Simulation summary

Formula & Symmetry & System & Method & Remark & Result \\
\hline
gas-phase dissociation n-C4F9⁻ → 1-C4F8⁻ + F & - & parent molecule: nonafluorobutyl radical & ωB97M-V//ωB97X-D3(BJ) & not checked against measurements & dissociation energy at 0 K 4.19 eV \\
amorphous In-Ga-Zn oxide (In:Ga:Zn = 1:1:2) & - & O atom (bonded to 1 In, 1 Ga and 1 Zn; 3.29 Å from the defect) at interstitial H (charge -1; as a hydroxyl; nearest metals Zn at 2.4 Å, Zn at 2.5 Å, Zn at 2.6 Å, In at 2.8 Å and Zn at 3.1 Å) & r2SCAN & not checked against measurements; a learned potential made the glass; it may ionize in a larger cell; metals trap two of the electrons, and in HSE06 such forms are almost never as stable as charge +1; without the cell's charged background, about 0.2 eV higher per unit of positive charge; with the core hole its sign may differ & initial-state O 1s binding-energy shift (relative to its element's mean in the defect-free film) -0.53 eV; initial-state O 1s binding-energy shift (relative to the same atom without the defect) -0.05 eV \\
vapor-phase conversion of TiCl$_4$ to Ti((CH$_3$)$_3$CNH)Cl$_3$ by protonolysis with (CH$_3$)$_3$CNH$_2$ (byproduct HCl) & - & - & ωB97M-V//ωB97X-D3(BJ) & this method missed its lab check on activation energies & activation enthalpy at 298 K (from separated reactants, singlet path) 53.8 kJ/mol \\
α-cristobalite SiO2(101) with 4.9 single silanols per nm² & - & Cl atom (in C3H7Cl3MoO; bonded to Mo; accepting an H bond from O; one of 3 alike) of the adsorbed product of the step O-MoCl4* + iPrOH → O-MoCl3(OiPr)* + HCl (earlier: MoCl5 binds at O-H and loses Cl as HCl), coverage 0.61 per nm² & r2SCAN on r2SCAN+rVV10 geometries & the product may have lower forms & Bader charge of Cl (ground state) -0.55 e; Bader charge of Cl (with the core hole, counting its charge) 0.07 e; adsorbate's gain of Bader electrons with the core hole (which overstates the charge transfer) 0.16; range of the initial-state Cl 2p3/2 shifts over the like atoms (highest less lowest) 0.59 eV \\
cubic Sc2O3 & Ia-3 & B migration by the interstitial mechanism, path: the lowest for long-range travel, charge +3 & HSE06 & a rival form or path lies close; not checked against measurements & migration volume (positive if pressure raises the barrier) -2.0 Å³; slope of the migration barrier with tensile biaxial strain in the (001) plane (minimum over orientations) -77 meV/%; slope of the migration barrier with tensile biaxial strain in the (001) plane (maximum over orientations) 109 meV/%; slope of the migration barrier with tensile strain under uniaxial stress along [110] (minimum over orientations) -38 meV/%; slope of the migration barrier with tensile strain under uniaxial stress along [110] (maximum over orientations) 107 meV/% \\
CH$_3$OH/β-Mo$_2$N(001) (mixed Mo/N termination) & - & - & rev-vdW-DF2 & - & shortest bond from adsorbate O to surface Mo 2.25 Å; C-H bond length within the adsorbate 1.10 Å; C-O bond length within the adsorbate 1.45 Å; O-H bond length within the adsorbate 0.98 Å \\
Y-doped, O-deficient tetragonal HfO$_2$ (P42/nmc) with Y on 6.25% of cation sites and compensating vacancies on 1.56% of O sites & - & clamped to the polar phase's (001) plane at -1% biaxial strain, in its own lowest orientation, one quasi-random Hf30Y2O63 cell & r2SCAN+rVV10 & - & mean Bader charge of Y 2.26 e; mean Bader charge of Hf 2.73 e; mean Bader charge of O -1.37 e \\
interstitial Rh in amorphous Ti$_{42}$C$_{17}$N$_{41}$ & - & relaxed from the largest voids, mean over sites & RPBE on r2SCAN geometries & the same calculation in r2SCAN missed its lab check; a learned potential made the glass; single hops understate the barrier to diffusion & barrier of the easiest single hop 0.98 eV; solution energy at the easiest hop's saddle (against bulk Rh) 1.44 eV \\
gaseous MoCp(CO) & - & name: carbonyl(cyclopentadienyl)molybdenum & PBE0-D3(BJ)//ωB97X-D3(BJ) & not checked against measurements; a ground state's spin is unsure & vertical electron affinity 0.66 eV; adiabatic electron affinity 0.77 eV; anion vertical detachment energy 1.16 eV \\
F⁻-promoted Si–Ge bond hydrolysis of the SiGe cluster model SiH$_2$(GeH$_3$)-GeH$_3$ in water & - & 3 further explicit waters, etchant at 1 mol/L, direct path with no adduct & ωB97M-V/C-PCM//B3LYP-D4 & this method missed its lab check; no saddle was found, so a constrained structure stands in for it & Gibbs energy of the first transition state relative to the separated reactants (Si-O forms, Si-Ge breaks and H transfer, 25 °C) 80.4 kJ/mol \\
aqueous reaction with reactants NH$_2$OH and Si(OH)$_2$(GeH$_3$)$_2$ and products Si(OH)$_2$(GeH$_3$)(ONH$_2$) and GeH$_4$ & - & undissociated molecules at 1 mol/L in pure water, no explicit solvent & LC-ωPBE-D3(BJ)/SMD//B3LYP-D4 & checked against only a few measurements & Gibbs energy of reaction at 25 °C -86.6 kJ/mol \\
clean TiN (100) facet & - & reaction [C4H4N]* + Ru(tmm)(CO)3 → [C4H4N]Ru(tmm)(CO)2* + CO (Ru(tmm)(CO)3 = tricarbonyl(trimethylenemethane)ruthenium) at a full inhibitor layer of pyrrole (bound by pyrrole → C4H4N* + ½ H2; 3.9 per nm²), less one molecule per cell,, 1.78 nm² cell & optB88-vdW//r2SCAN+rVV10 & not checked against measurements; an unconfirmed saddle & transition-state energy (relative to the separated reactants) 0.45 eV; activation barrier (from the adsorbed state) 1.64 eV \\
gas-phase dissociation ZrCl3(OtBu) → ZrCl2(OtBu) + Cl & - & - & B2GP-PLYP-D3(BJ)//ωB97X-D3(BJ) & not checked against measurements & bond dissociation energy at 0 K 5.07 eV \\
reaction Rh(cod)(Cp)* + O* → Rh(cyclo[CCH2CH2CHCHCH2CH2CH])(Cp)* + OH* on Rh(211) & - & cod: 1,5-cyclooctadiene & r2SCAN+rVV10//rev-vdW-DF2 & this method puts whole depositions too far uphill; the slab's lower magnetic state isn't used & reaction energy (each species adsorbed separately) -1.82 eV \\
clean molybdenum (110) surface & - & reaction [C4H9O3P]H* + Ru(EtCp)2 → [C4H9O3P]Ru(EtCp)* + EtCpH (Ru(EtCp)2 = bis(ethylcyclopentadienyl)ruthenium) at a full inhibitor layer of butylphosphonic acid (bound by BuPO3H2 → PC4H10O3* + ½ H2; 5.9 per nm²), less one molecule per cell,, 1.54 nm² cell, gas at 10 Pa & transition-state theory on rev-vdW-DF2//r2SCAN+rVV10 & not checked against measurements; from a constrained structure, not a true saddle; the final products' energy is unknown; the reference layer relaxed to a lower form; with estimated vibrations & log10 of the net rate per site in s⁻¹, ignoring competing reactions (150 °C) -74.2; log10 of the net rate per site in s⁻¹, ignoring competing reactions (250 °C) -60.3; log10 of the net rate per site in s⁻¹, ignoring competing reactions (350 °C) -50.8 \\
bond cleavage in NHNH* yielding NHN* + H* on ε-TaN(10$\bar{1}$1) terminated by N atoms & - & - & harmonic transition-state theory on RPBE//rev-vdW-DF2 & - & log10 of the forward rate constant in s⁻¹ (200 °C) 1.2; log10 of the forward rate constant in s⁻¹ (300 °C) 3.3; log10 of the forward rate constant in s⁻¹ (400 °C) 4.8; log10 of the backward rate constant in s⁻¹ (300 °C, per site at unit coverages) 0.0; log10 of the reaction probability per collision from the gas (300 °C) 0.0 \\
non-crystalline In–Ga–Zn oxide with [In]:[Ga]:[Zn] = 5:1:3 & - & In atom (neighbours O at 2.08, 2.15, 2.16, 2.18 and 2.19 Å; nearest metal Zn at 3.16 Å; 5.02 Å from the defect) at an O vacancy (charge +1; the missing O was bonded to 2 In, 1 Ga and 1 Zn; nearest metals In at 2.1 Å, Zn at 2.3 Å, In at 2.6 Å, In at 3.2 Å and Ga at 3.2 Å) & r2SCAN & a learned potential made the glass; it may ionize in a larger cell; this form is never the stable one in HSE06 & net s spin on the atom (in its PAW sphere) 0.005 electrons; net p spin on the atom (in its PAW sphere) 0.000 electrons; net d spin on the atom (in its PAW sphere) 0.000 electrons \\
bare Ru(0001) & - & reaction [C4H7O]* + Hf(OtBu)4 → OtBu* + [C4H7O]Hf(OtBu)3* (Hf(OtBu)4 = tetrakis(tert-butoxo)hafnium) at a full inhibitor layer of butanal (bound by butanal → C4H7O* + ½ H2; 3.8 per nm²), 1.57 nm² cell, gas at 10 Pa & transition-state theory on optB88-vdW//r2SCAN+rVV10 & not checked against measurements; from a constrained structure, not a true saddle; the final products' energy is unknown; with estimated vibrations & log10 of the net rate per site in s⁻¹, ignoring competing reactions (150 °C) -30.7; log10 of the net rate per site in s⁻¹, ignoring competing reactions (250 °C) -25.9; log10 of the net rate per site in s⁻¹, ignoring competing reactions (350 °C) -22.5 \\
clean Ru(0001) compared with amorphous SiO$_2$ with an OH density of 4.1 nm⁻² & - & initial uptake of tricarbonyl(trimethylenemethane)ruthenium after the inhibitor benzaldehyde (100 Pa; a layer with a one-molecule gap in each cell wherever it stays), precursor at 10 Pa & transition-state theory on rev-vdW-DF2//r2SCAN+rVV10 (no better than guessing on published processes) & this method missed its lab check on sticking probabilities; first steps on ideal surfaces, not a film's selectivity; one patch of a glass that a learned potential made; the limits are for a further step that takes 1 s or no time; the reference surface relaxed to a lower form; the slab has a lower form; this approach missed its lab check on selectivity; uptake on Ru(0001) may be too high & lower limit of log10 of the uptake rate on Ru(0001) over that on SiO2 (250 °C) 3.5; lower limit of log10 of the uptake rate on Ru(0001) over that on SiO2 (350 °C) 3.0; upper limit of log10 of the uptake rate on Ru(0001) over that on SiO2 (250 °C) 5.8; upper limit of log10 of the uptake rate on Ru(0001) over that on SiO2 (350 °C) 7.0 \\
Pca2_1 HfO$_2$ (001) slab in vacuum (6 cation layers) & - & polar axis c, at -3% biaxial strain, with 1 × (OH⁻ added on the positive face and H⁺ added on the negative face) per 25 Å² cell & r2SCAN+rVV10 & not checked against measurements & surface energy (mean of both faces, relative to the equally strained crystal and free H2O at 0 K) 1.57 J/m²; energy relative to the bulk monoclinic (P21/c) phase without strain and free H2O at 0 K 549.6 meV per cation; energy of the equally strained crystal that it was cut from relative to the bulk monoclinic (P21/c) phase without strain 145.9 meV per cation \\
amorphous InGaZnO$_4$ quenched at 270 K/ps & - & Ga atom (bonded to 4 O at 1.83 to 1.87 Å), defect-free, quenched sample 7 & r2SCAN & such values missed their lab check; a learned potential made the glass & quadrupole coupling C_Q of ⁷¹Ga -9.0 MHz; field-gradient asymmetry η 0.79 \\
Ru cluster with 4 atoms on Ta(110) & - & lowest form found, unreacted with the surface & RPBE & the same calculation in r2SCAN+rVV10 missed its lab check & binding energy per atom against isolated adatoms (positive if bound) -0.14 eV; energy to detach one atom as an isolated adatom -0.12 eV; energy per atom relative to the bulk metal -0.29 eV; binding energy per atom against free atoms (positive if bound) 6.27 eV; energy to split into adsorbed clusters of 2 and 2 atoms -0.01 eV \\
gas-phase oxygen atom transfer reaction WO$_2$Cl$_2$ + CO → WOCl$_2$ + CO$_2$ & - & - & r2SCAN-D4//ωB97X-D3(BJ) & the same calculation in ωB97M-V missed its lab check on activation energies; strong spin-orbit coupling is left out & activation enthalpy at 298 K (from separated reactants, triplet path) 272.1 kJ/mol \\
clean copper (111) surface & - & reaction MoCl5 → MoCl4* + Cl* at a full inhibitor layer of pyridine (bound by pyridine → C5H4N* + ½ H2; 4.7 per nm²), 1.48 nm² cell & rev-vdW-DF2//r2SCAN+rVV10 & not checked against measurements; a product has no bond to the surface, and might desorb; the inhibitors move aside, over an unknown barrier & reaction energy (from the separated reactants to the adsorbed products) -1.19 eV \\